Simulation summary

Q: What does DFT (PBEsol) give for Sn at the As position in scheelite-type lanthanum arsenate (1 in 4)?
A: The ΔE$_{sub}$ is 2.07 eV.

Task: estimate the hybrid DFT (HSE06) result for Ca$_{4}$SnTe$_{5}$ (space group I4/mmm, tetragonal).
Answer: computed VBM–CBM gap 1.16 eV

Q: What does DFT (PBEsol) give for LaYGa2 (space group P4/mmm)?
A: The elastic Debye temperature θ$_{D}$ is 264.1 K.

Q: What does OFR2 give for Pd$_{5}$Sn (space group C2/m, monoclinic)?
A: The electronic density of states near the Fermi level (within about 0.2 eV) is 0.722 states/eV per atom.

Q: What does DFT (r2SCAN) give for Ni at the Ag position in AgTaCl$_{6}$ (space group R-3, rhombohedral) (1 in 4)?
A: The ΔE$_{sub}$ is 0.35 eV.

Task: estimate the DFT (PBEsol) result for a neutral H interstitial in SrAg$_{4}$In$_{8}$ (space group C2/m, monoclinic) (26-atom cell).
Answer: electronic density of states near the Fermi level (within about 0.4 eV) 0.316 states/eV per atom

Task: estimate the DFT (LDA) result for Li$_{2}$TeI$_{6}$ (space group R-3, rhombohedral).
Answer: m$_{h}$* (harmonic average over directions) 0.931 m₀

Q: What does rVV10 give for Hf at the Zr position in Y$_{4}$ZrSi$_{3}$ (space group P-31m, trigonal) (1 in 4) (remark: doubtful: it includes the strain energy of another functional's geometry)?
A: The ΔE$_{sub}$ is 0.19 eV.